First-principles data

DFT (r2SCAN) gives Al (Fm-3m) a bulk elastic modulus of 93 GPa. In experiments on Al (Fm-3m), the bulk modulus is 72 GPa (298 K).